First-principles data

| crystal | space group | theory | avg. Im ε_inter for λ from 800 to 2500 nm |
|---|---|---|---|
| Ca2PdCu3Sb4 | P-4m2 | r²SCAN | 29 |
| tetragonal NbIn intermetallic | I4/mmm, tetragonal | r²SCAN | 26 |
| orthorhombic lanthanum nickel carbide (La2NiC4) | Ibam, orthorhombic | r²SCAN | 19 |
| tetragonal Mn6FePt intermetallic | P4/mmm, tetragonal | r²SCAN | 27 |
| tetragonal CaLaMg2Ni intermetallic | P4/mmm, tetragonal | r²SCAN | 23 |
| tetragonal HfZr2Ru3 intermetallic | P4/mmm, tetragonal | r²SCAN | 29 |
| hexagonal Sc3Ru3As2P | P-62m, hexagonal | r²SCAN | 11 |
| Sr2Pd6ZnB | R-3m | r²SCAN | 19 |
| tetragonal praseodymium cobalt germanide (PrCoGe3) | I4mm, tetragonal | r²SCAN | 34 |
| IrZnSn4 | C2/m | r²SCAN | 40 |
| orthorhombic CeMgRuRh intermetallic | Pmmm, orthorhombic | r²SCAN | 31 |
| orthorhombic zirconium tin boride (Zr3SnB) | Cmcm, orthorhombic | r²SCAN | 18 |
| Ag8Au2Zn | C2/m | r²SCAN | 21 |
| monoclinic Hf4ON | P2_1/c, monoclinic | r²SCAN | 27 |
| tetragonal calcium palladium silicide (CaPd4Si4) | P4_2/nmc, tetragonal | r²SCAN | 31 |
| monoclinic Y4Ni11In20 intermetallic | C2/m, monoclinic | r²SCAN | 38 |